DFT results

With PBEsol, we obtain for hexagonal HfZr₂TiN₄ (P6̄m2, hexagonal) a bulk modulus B_0 of 270 GPa.

With SG4, we obtain for tetragonal ScZr₂MgN (P4/mmm, tetragonal) a bulk modulus B_0 of 122 GPa.

Calculations on triclinic MgSc₂Se₂Te₂ (P1, triclinic) with PET-OMat-S (machine-learned potential) yield a bulk modulus B_0 of 18 GPa.

With PBEsol, we obtain for rhombohedral RbRhS₂ (R3̄m, rhombohedral) a bulk modulus B_0 of 71 GPa.

With PET-MAD-S 1.6+D3(BJ) (machine-learned potential), we obtain for rhombohedral LaHBr₂ (R3m, rhombohedral) a bulk modulus B_0 of 24 GPa.

Calculations on orthorhombic LaPdZn₂Al (Imm2, orthorhombic) with HSEsol yield a bulk modulus B_0 of 87 GPa.

Calculations on tetragonal Hf₃CO₂ (I4/mmm, tetragonal) with SevenNet-l3i5 (machine-learned potential) yield a bulk modulus B_0 of 264 GPa.

Calculations on cubic Ta₃Ni (Pm3̄n, cubic) with SevenNet-l3i5 (machine-learned potential) yield a bulk modulus B_0 of 199 GPa.

Calculations on tetragonal NbRh₂Al (P4/mmm, tetragonal) with PBEsol yield a bulk modulus B_0 of 229 GPa.

With MACE-MPA-0 (machine-learned potential), we obtain for tetragonal W₂MnCo₃Ga₂ (I4mm, tetragonal) a bulk modulus B_0 of 197 GPa.

With PET-OMAD-S (machine-learned potential), we obtain for tetragonal Ta₂Hf₅ (I4/mmm, tetragonal) a bulk modulus B_0 of 99 GPa.

Calculations on monoclinic Lu₂B₂O₄SeS (Cm, monoclinic) with PBEsol yield a bulk modulus B_0 of 61 GPa.